1. chalcopyrite As2BeGe: py-sc-fermi, on r2SCAN's energies with HSE06's band edges (remark: perhaps far too low) common logarithm of the number of conduction electrons per cubic centimetre at room temperature 0.00
2. brownmillerite Ba2In2O5: py-sc-fermi, on r2SCAN's energies with HSE06's band edges common logarithm of the number of conduction electrons per cubic centimetre at room temperature 18.5, Fermi level position below the conduction band minimum at room temperature -0.01 eV, log10 of the dissolved donor concentration in cm⁻³ 18.7